SrGeCl6 [Fm-3m] by BEEF-vdW (remark: doubtful) => harmonic mean of the directional hole effective masses 2.499 m_e
CsTlHfF6 [P312] by DFT (r2SCAN) (remark: doubtful) => harmonic mean of the directional hole effective masses 5.439 m_e
Ba3SrBi2O [Immm] by PBEsol+D3 => harmonic mean of the directional hole effective masses 0.150 m_e, G$_{H}$ 21.59 GPa, VRH Young's modulus 54.87 GPa, frequency of the highest optical mode at Γ in the computed cell 266.4 cm^-1, isotropic Poisson ratio (VRH) 0.271, isotropic aggregate V$_{P}$ 3.245 km/s
Cu$_{2}$AlGaO$_{4}$ [P$\bar{3}$m1], periodic 1/1 multilayer by TASK (remark: doubtful) => harmonic mean of the directional hole effective masses 4.165 m_e
CsTlHgS$_{2}$ [P2/c] by DFT (PBEsol) (remark: doubtful) => harmonic mean of the directional hole effective masses 0.812 m_e
YAgOTe [R-3m] by DFT (r2SCAN) => harmonic mean of the directional hole effective masses 0.482 m_e
In$_{4}$AlAs$_{5}$ [I$\bar{4}$m2] by TASK => harmonic mean of the directional hole effective masses 0.149 m_e
AgPCO [P2$_{1}$/m] by r2SCAN+D3(BJ) => harmonic mean of the directional hole effective masses 0.551 m_e